Calculated properties

wurtzite aluminum nitride [P6_3mc], scandium–vacancy defect pair (Sc_Al–V_N), charge -1, spin 1, about Cs symmetry, nucleus: Al with 4 N at 1.89 to 1.90 Å, 4.84 Å from the atom with the most spin; hybrid DFT (HSE06) (remark: the isotropic part lacks core polarization); isotropic ²⁷Al hyperfine coupling a 7.96 MHz; axial ²⁷Al hyperfine coupling b (A∥ = a + 2b) 0.71 MHz